Computed values

compound & space group & method & remark & result \\
\hline
Rb6OTe2 & Fm-3m & LDA & - & formation energy -1.11 eV/atom \\
Ga2In3AsSb4 & R3m & HISS & doubtful & calculated band gap 0.42 eV \\